MnCo3 [Pm-3m, #221]
functional: LAK
remark: not the ground state; doubtful
density of states within about 0.2 eV of the Fermi energy: 1.826 states/eV per atom
avg. Fermi velocity vF: 2.325 10⁵ m/s

Pt2Ti2GeSi3 [Pm, #6]
functional: PBEsol
density of states within about 0.2 eV of the Fermi energy: 0.614 states/eV per atom

CoAl [P213, #198]
functional: LDA
density of states within about 0.2 eV of the Fermi energy: 0.744 states/eV per atom

Zr3Nb3C4 [P3m1, #156]
functional: r²SCAN
density of states within about 0.2 eV of the Fermi energy: 0.611 states/eV per atom